DFT results

Compound	Space group	System	experiment	Functional	Remark	Result
YZr₃Al₈	P3m1	-	-	r2SCAN	-	density of states within about 0.4 eV of the Fermi level 0.384 states/eV per atom
YNbSi	I4/mmm	(001)-oriented surface, 15.5 Å thin film	-	r2SCAN	-	work function 2.60 eV
AgAlSnSe₄	I4̄	-	AgAlSnSe4 (tetragonal): band gap 1.85 eV	DD-r2SCANH	-	computed widest gap near the Fermi level 2.470 eV; computed gap between filled and empty levels 2.470 eV
MnAu₄Ag	P4/mmm	(101)-oriented surface, 6.3 Å thin film	-	PBEsol+DMFT	not the ground state	largest lasting moment of a d shell in the paramagnet 4.096 μB; largest instantaneous moment of a d shell 4.161 μB
AuSO4	I-4	-	-	LAK	doubtful: the average over energy may be far from the value at the Fermi level itself, and can even change the other way	density of states within about 0.4 eV of the Fermi level 0.421 states/eV per atom
β-Li₃TaO₄	C2/c	substitutional platinum on the lithium site (site 3 of 3), substitution level 1/12	-	WC	doubtful: it includes the strain energy of another functional's geometry	substitution energy 6.73 eV
LaFeIrSi₂	I4̄m2	(100)-oriented surface, 10.2 Å thin film	-	r2SCAN	doubtful	mean distance to the nearest neighbour 2.488 Å; distance between the film's outermost nuclei 8.546 Å; shortest distance between two atoms 2.298 Å
Al₅NP₃As	Imm2	(010)-oriented surface, 3.8 Å thin film	-	HSE12	-	computed band gap 2.55 eV
MnAgZn	P4/nmm	(100) surface, 6.9 Å film	-	PBEsol	doubtful	mean distance to the nearest neighbour 2.508 Å; distance between the film's outermost nuclei 5.633 Å; shortest distance between two atoms 2.292 Å
V₄Al₃	I4/mmm	(100)-oriented surface, 6.2 Å thin film	-	LDA	-	work function 3.77 eV
Cu₂Ge	P4/nmm	-	-	r2SCAN+SOC	-	energy of formation 0.08 eV/atom
Pd7Cu5	C2/m	-	-	r2SCAN	-	volume 13.6 Å³/atom
wolframite-type InVO4	P2/c	-	-	HSE06	-	computed band gap 3.11 eV
Cd₃ZnSe₃Te	Cm	(010)-oriented surface, 10.7 Å thin film	-	PBEsol	-	computed smallest direct gap 1.412 eV
RbIF	I4/mmm	(001) surface, 10.3 Å film	-	r2SCAN	-	work function 6.96 eV
PoGa₂Se₄	I4/m	(100)-oriented surface, 7.5 Å thin film	-	N12-SX	-	electron affinity 3.76 eV
Ni	Fm-3m	neutral B interstitial, 27-atom cell, from the pure elements	-	PBEsol	-	defect formation energy 0.34 eV
Ni₈Ge	I4/mmm	neutral nickel-site vacancy (next to 2 Ge and 10 Ni), 27-atom cell, Ge-rich growth conditions	-	r2SCAN+rVV10	doubtful: it includes the strain energy of another functional's geometry	defect formation energy 1.22 eV
Ti₃AsSe₃	P6₃/m	-	-	PET-OMat-S (machine-learned potential)	-	shear modulus (Hill average) 40.32 GPa; Young's modulus (Hill average) 98.42 GPa; elastic constant C11 93.46 GPa; elastic constant C12 31.62 GPa; elastic constant C13 39.75 GPa; elastic constant C33 126.4 GPa
Mg₅Pd₂Cu	Pbam	substitutional calcium on the magnesium site (13-fold site), substitution level 1/20	-	rev-vdW-DF2	doubtful: it includes the strain energy of another functional's geometry	substitution energy 0.19 eV
SbSeO	C2	2D form, 1-layer	-	PBEsol	-	computed band gap 1.28 eV
ScAsSe	I4/mmm	neutral As vacancy, 30-atom cell	-	r2SCAN	-	mean outward shift of the defect site's first shell of neighbours -0.073 Å; largest shift of a host atom 0.170 Å
MgSc₂GeO₆	R3	substitutional yttrium on the scandium site (site 1 of 2), substitution level 1/14	-	SCAN0	-	computed widest gap near the Fermi level 7.376 eV; computed gap between filled and empty levels 7.376 eV
Sc₃FeSi₃	C2/m	substitutional titanium on the scandium site (10-fold site), substitution level 1/18	-	r2SCAN	-	lattice constant a 9.829 Å; lattice constant b 3.950 Å; lattice constant c 12.73 Å; mean distance from the doped site to its 10 nearest neighbours 2.787 Å; change in volume per atom -0.854 %
Ir₃RhCo₄	R3m	(112̄0)-oriented surface, 6.6 Å thin film	-	r2SCAN	-	mean distance to the nearest neighbour 2.443 Å; distance between the film's outermost nuclei 5.284 Å; shortest distance between two atoms 2.277 Å
WAl₅	P6₃22	substitutional cobalt on the tungsten site, x_Co = 25%	-	r2SCAN	-	lattice constant a 4.843 Å; lattice constant c 8.810 Å; mean distance from the doped site to its 12 nearest neighbours 2.736 Å; change in volume per atom -1.294 %
MgRuO₄	I4₁/a	-	-	HSE06	-	largest spin moment on one atom 1.180 μB
Ta4FeP	P4/mcc	neutral Fe vacancy, 24-atom cell, from the pure elements	-	vdW-DF2	doubtful: it includes the strain energy of another functional's geometry	defect formation energy 1.72 eV
La2Pd4AuSb3	C222	Li substituting for Pd (site 2 of 3), 1 in 12	-	HSE06	doubtful: it includes the strain energy of another functional's geometry	substitution energy 0.20 eV
B₄As₃P	P4̄3m	-	-	GFN1-xTB (tight binding)	-	mean electron mass 0.36 m_e
Hf₃Ti₃C₂N₄	P4mm	substitutional selenium on the nitrogen site (site 3 of 4), substitution level 1/16	-	vdW-DF2	doubtful: it includes the strain energy of another functional's geometry	substitution energy 3.59 eV
Ru₂Co₃Cu₅	P6̄m2	-	-	PBEsol	-	lattice constant a 2.563 Å; lattice constant c 20.31 Å